First-principles data

Cd₄ZnTe₅ (01-120) (space group R3m, no. 160) by HSE06, as a correction to r2SCAN+rVV10 -> HSE06 ionisation potential (IP) 5.66 eV, HSE06 electron affinity 4.08 eV
K₂NbF₆ (space group P-3m1, no. 164) by r2SCAN+rVV10 -> magnetization M 0.00 Bohr magnetons per atom
NaSrHg (space group I4/mmm), (001) surface by RPA, on RPBE's structures (remark: relaxed again to a volume 12% larger than its try's) -> CO adsorption energy E_ads calculated within the random-phase approximation (RPA) -0.16 eV
AlIr₂O₆ (210) (space group P4₂/mnm, no. 136) by DFT (r2SCAN) -> γ_surf 2.09 J/m2
MnSi₃₅C₃₆ (space group P3m1, no. 156) by DFT (r2SCAN) (remark: the magnetic order is undecided) -> site magnetic moment (max.) 2.67 μB, saturation magnetization 0.05 T, absolute spin polarisation at the Fermi level 100 %, ferromagnetic stabilization energy relative to the lowest competing magnetic order 0.0 meV per magnetic atom
RbZr5S8 (space group C2/m), (20-1) surface by DFT (r2SCAN) -> γ_surf 0.36 J/m2
Ca₂₃PtHf₄O₃₂ (space group Cmmm, no. 65) by DFT (r2SCAN) -> density 4.52 g cm⁻³, signed distance to the hull of all other phases (positive above) 52 meV/atom, energy of cohesion 6.06 eV atom⁻¹
YCuTeS (space group P2₁/c, no. 14) by DD-r2SCANH with spin-orbit coupling -> calculated bandgap 1.00 eV
Mn₄Rh₃Ga₂ (space group P-1, no. 2) by DFT (r2SCAN) -> ΔHf -0.49 eV atom⁻¹
HgCdO2 (space group C2/m) by r2SCAN+rVV10 -> magnetization M 0.00 Bohr magnetons per atom
KCuTe (space group P6₃/mmc, no. 194) by DFT (r2SCAN) -> r2SCAN electronic dielectric constant 6.53
LaI2F (space group P63/mmc) by PBEsol, at the ground state's structure -> predicted Ce³⁺ 5d level position below the host CBM 0.30 eV